{"compound": "Ag3LiPd2Y6", "space_group": "I4mm, No. 107", "method": "LDA", "remark": "doubtful: it includes the strain energy of another functional's geometry", "alloy formation enthalpy from the P4/mmm parent compounds Y3PdAg2 and Y3PdLi2 [meV/atom]": -15.11}